DFT results

a-InGaZnO4 (cooling rate 3 K/ps), O atom (bonded to 2 In and 1 Zn; to 2 In, 1 Ga and 1 Zn without the defect; 3.68 Å from the defect) at interstitial H (charge -1; as H on metal; nearest metals Zn at 1.7 Å, Ga at 1.8 Å, Ga at 3.0 Å, Zn at 3.3 Å and Ga at 3.3 Å) | r2SCAN meta-GGA (remark: such values missed their lab check; a learned potential made the glass; usually not the lowest form at this charge; includes a lasting rearrangement of the glass) | C_Q(¹⁷O) 4.12 MHz | asymmetry ηQ of the quadrupole coupling tensor 0.59